Calculated properties

At the DFT (r2SCAN) level, NaSc(CO3)2 (R-3) shows a net magnetic moment of 0.00 μB per atom. At the DFT-PBE level, NpGa$_{6}$ (P4/nbm, tetragonal) shows a net magnetic moment of 0.00 μB per atom. At the DFT (r2SCAN) level, HgMo$_{6}$Se$_{2}$S$_{6}$ (R-3, rhombohedral) shows a net magnetic moment of 0.00 μB per atom. According to r2SCAN+rVV10, RbCdAs (Pnma, orthorhombic) has a net magnetic moment of 0.00 μB per atom. According to HSEsol, Li$_{2}$CdGeSe$_{4}$ (I-42m, tetragonal) has a net magnetic moment of 0.00 μB per atom. According to r2SCAN+rVV10, BiTeBrO$_{2}$(TeO$_{3}$) (Cm, monoclinic) has a net magnetic moment of 0.00 μB per atom. According to r2SCAN+U, GaV2O5 (Cc) has a net magnetic moment of 0.38 μB per atom. According to r2SCANh, thallium chloride (TlCl) (Fm-3m, cubic) has a net magnetic moment of 0.00 μB per atom. According to DFT-PBE, UPd3Be2 (P6/mmm) has a net magnetic moment of 0.00 μB per atom. At the r2SCANh level, lutetium oxyhydroxide (LuO(OH)) (R-3m, rhombohedral) shows a net magnetic moment of 0.00 μB per atom. According to DFT (r2SCAN), NaInCr2O8·2H2O (C2/m) has a net magnetic moment of 0.00 μB per atom. At the DFT (r2SCAN) level, CsCdScTe$_{3}$ (Cmcm, orthorhombic) shows a net magnetic moment of 0.00 μB per atom. At the DFT (r2SCAN) level, Cd$_{3}$MnSe$_{4}$ (P-43m, cubic) shows a net magnetic moment of 0.00 μB per atom. According to r2SCAN+rVV10, LiNiF$_{3}$ (P1, triclinic) has a net magnetic moment of 0.20 μB per atom. According to r2SCAN+U, K$_{2}$NiPdF$_{6}$ (P4/m, tetragonal) has a net magnetic moment of 0.00 μB per atom. According to r2SCAN+rVV10, Li$_{2}$MgPb (Fm-3m, cubic) has a net magnetic moment of 0.00 μB per atom. According to r2SCAN+U, SrLaCrO$_{4}$ (I4mm, tetragonal) has a net magnetic moment of 0.00 μB per atom. At the r2SCAN+rVV10 level, Na$_{2}$BaSnS$_{4}$ (I-42d, tetragonal) shows a net magnetic moment of 0.00 μB per atom. According to DFT (r2SCAN), YScF$_{6}$ (Fm-3m, cubic) has a net magnetic moment of 0.00 μB per atom. According to DFT-PBE, CaCo4 (I4/mmm) has a net magnetic moment of 1.24 μB per atom. According to DFT (r2SCAN), PrHg4Cd2 (I4/mmm) (remark: 4f moments left out) has a net magnetic moment of 0.00 μB per atom. According to DFT (r2SCAN), Ti$_{6}$TlSb (Pm-3, cubic) (remark: the magnetic order is undecided) has a net magnetic moment of 0.84 μB per atom. At the r2SCAN+U level, AgFeOF2 (P63/mmc) shows a net magnetic moment of 0.00 μB per atom. According to DFT-PBE, CaO2H2 (Pmmn) has a net magnetic moment of 0.00 μB per atom.